Simulation summary

| Formula | Symmetry | Case | Functional | Remark | Result | measured |
|---|---|---|---|---|---|---|
| B$_3$InN$_3$P | Amm2 | external pressure of 6 GPa | SevenNet-0 (machine-learned potential) | - | volume 12.8 Å³ per atom | - |
| UNi2P2O10 | P-1 | - | GGA-PBEsol | - | lowest optical phonon at the zone centre (negative if imaginary) 74.91 cm⁻¹ | - |
| hexagonal ReTa3S8 | P-6m2 | (0001) in-plane biaxial strain of +4.5% | r²SCAN+D3(BJ) | - | strain normal to the (0001) plane -0.976 % | - |
| AsBiGa$_4$PSb | Pm | - | PET-MAD-S 1.6 (machine-learned potential) | - | shear modulus (Hill average) 32.41 GPa; Young's modulus (Hill average) 80.99 GPa; Poisson's ratio (Hill average) 0.249; longitudinal speed of sound in a polycrystal 4.111 km/s; transverse speed of sound in a polycrystal 2.375 km/s; elastic Debye temperature 265.5 K | - |
| ordered Si$_{0.5}$Ge$_{0.5}$ | P$\bar{6}$m2 | (10$\bar{1}$0)-plane biaxial strain: +0.75% | Hartree-Fock | - | calculated band gap 6.19 eV | Si0.5Ge0.5 (alloy, amorphous): optical gap 1.45 eV (film, hydrogenated a-Si,Ge:H, about 50 at.% Ge, glow discharge, Tauc plot) |
| Sr$_3$Tl | P4/mmm | - | vdW-DF3-opt2 | - | mean Fermi velocity 3.136 10⁵ m/s | - |
| BaMgO$_2$ | P4/nmm | - | r²SCAN0 | - | calculated smallest direct gap 5.390 eV | - |
| HfS$_2$Se$_4$Zr$_2$ | P3m1 | (0001)-plane biaxial strain: +0.75% | rev-vdW-DF2 | - | volume 24.4 Å³ per atom | - |
| I$_6$SnTl$_2$ | Fm$\bar{3}$m | - | SevenNet-l3i5 (machine-learned potential) | - | formation energy -0.57 eV per atom | - |
| Co$_2$Fe$_3$MnNi$_2$ | Amm2 | - | r²SCAN | - | net magnetic moment 2.01 μB per atom | - |
| Li3BiO4 | P2/c | - | mBJ | - | calculated smallest direct gap 3.176 eV | - |
| InSSbSe$_2$ | P3m1 | - | OFR2 | - | hole mass (harmonic mean over directions) 0.530 m_e; median energy of the optical transitions 3.126 eV | - |
| Pt$_2$Si | P$\bar{6}$2m | [1$\bar{1}$00], [0001] shear strain component = +2.25% | BEEF-vdW | - | calculated band gap 0.00 eV | - |
| CaCuO2 | Cmmm | - | LDA+U | - | density of states within about 0.2 eV of the Fermi level 0.249 states/eV per atom | - |
| Co$_2$Ni$_3$Pt$_2$ | Cmmm | - | MACE-MPA-0 (machine-learned potential) | without LO-TO splitting | highest zone-center phonon frequency 284 cm⁻¹ | - |
| Ca2MgPd4Al3 | P-4m2 | - | TASK | - | density of states within about 0.2 eV of the Fermi level 0.382 states/eV per atom | - |
| Cs$_2$O$_3$W | P$\bar{6}$2c | - | HSEsol | - | calculated smallest direct gap 3.473 eV | - |
| ordered Hf$_{0.5}$Zr$_{0.5}$OSe | Pmm2 | external pressure of 10 GPa | PET-MAD-S 1.6+D3(BJ) (machine-learned potential) | - | volume 18.1 Å³ per atom | - |
| BeCd$_3$S$_3$Se | P4/mmm | - | r²SCAN | - | density 5.529 g/cm³; mean distance to the nearest neighbour 2.661 Å; lattice constant a 5.424 Å; lattice constant c 5.323 Å; mean distance from the Be site to its 6 nearest neighbours 2.695 Å | - |
| Te2I | C2/m | +6.75% shear strain between [001] and [010] | r²SCAN+D3(BJ) | - | energy relative to the unstrained cell 6.936 meV/atom; shear stress 0.821 GPa | - |
| Pt$_5$Zn | P4/mmm | - | HSE | - | formation energy -0.25 eV per atom | - |
| ordered Mg$_{0.25}$Cd$_{0.5}$Hg$_{0.25}$Se | P3m1 | - | HSE | - | lattice constant a 4.326 Å; lattice constant c 14.06 Å; density 5.580 g/cm³; mean distance to the nearest neighbour 2.632 Å | - |
| GaAl4B3Sb8 | Cm | - | GGA-PBEsol | - | volume 24.7 Å³ per atom | - |
| Cl$_7$FGe$_2$Sn | Cm | - | rev-vdW-DF2 | - | formation energy -1.14 eV per atom | - |